Calculations on a (1 0 0)-oriented Nb₂Ta₅Te surface (space group Pmmm) with r2SCAN meta-GGA yield an adsorption energy of H by r2SCAN of -1.08 eV, an adsorption energy of Cl by r2SCAN of -2.56 eV and an adsorption energy of H less that of Cl by r2SCAN of 1.48 eV.